DFT results

r²SCAN+U predicts that BaAcMnO4 (I4mm) has an unscreened free-carrier plasma energy ħω_p of 1.95 eV, a smallest principal value of unscreened ħω_p of 0.42 eV, a position of the lowest plasmon resonance of 1.74 eV, a width of the transparency window above the plasmon of 3.21 eV, a percentage of solar radiation absorbed by an opaque slab of 78 % and a luminous transmittance of a 10 nm thick film of 89 %.
DFT (r2SCAN) predicts that KBa2Al2F11 (I4/mmm) has a VB1–VB2 splitting of 0.00 eV.
DFT (r2SCAN) predicts that NbMnFe (Imma) has a volume of 14 Å3/atom.
r²SCAN shifted to the HSE06 gap predicts that K₄Mo₅O₁₅(SeO₃)₂·2H₂O (C2) has a direct-transition absorption onset at α = 1 × 10⁴ cm⁻¹ of 4.20 eV, a computed onset energy in excess of the band gap E_g of 0.05 eV, a direct-transition absorption onset at α = 10 × 10⁴ cm⁻¹ of 4.94 eV, a linear absorption coefficient (direct transitions, 589 nm) of 0.00 per μm and a limiting efficiency of a 0.5-micrometre-thick solar cell based on the direct absorption spectrum of 0.0 %.
DFT (r2SCAN) predicts that Ca₂IrN₂ (I4/mmm) has a R(450 nm) of 45 %, a R(550 nm) of 42 %, a R(633 nm) of 38 % and a R(650 nm) of 37 %.
r²SCAN+rVV10 gives CdTe (R3̄m) an ab-plane hole mass of 3.0 m_0 and an effective hole mass along the crystallographic c axis of 0.17 m_0. In experiments on CdTe (F-43m), the hole mass is 0.72 m_e. In experiments on CdTe (zincblende, F-43m), the hole mass is 0.63 m_e (300 K).
r²SCAN+rVV10 predicts that Ca₁₂Bi₄N₃S (Im3̄m) has a Ca 3d PDOS at E_F (states/eV/Ca atom) of 0.19, a Bi 6s PDOS at E_F (states/eV/Bi atom) of 0.020, a Bi 6p PDOS at E_F (states/eV/Bi atom) of 0.024, a N 2p PDOS at E_F (states/eV/N atom) of 0.004 and a S 3p PDOS at E_F (states/eV/S atom) of 0.002.
DFT (r2SCAN) gives Mg2Ni3Al (R-3m) a mean Bader atomic volume of magnesium of 5.8 Å3, a mean Bader atomic volume of nickel of 20.3 Å3 and a mean Bader atomic volume of aluminum of 8.9 Å3.
DFT (r2SCAN) gives Ni2TaGa (P63/mmc) a logarithmic volume derivative of the magnetic moment of 1.39 and a bulk modulus under hydrostatic loading of 212 GPa.
DFT (r2SCAN) gives TiPd₃In (C2/m) a size of the In NMR quadrupolar coupling C_Q of 78.2 MHz and a highest In NQR frequency of 12.6 MHz.
DFT (r2SCAN) gives Ho2Ni2In (Cmmm) a worst-axis ρ_0λ of 30.9 ×10⁻¹⁶ Ω m².
DFT (r2SCAN) gives HfZr₂Fe (C2/m) a DOS at E_F of 0.89 per eV per atom.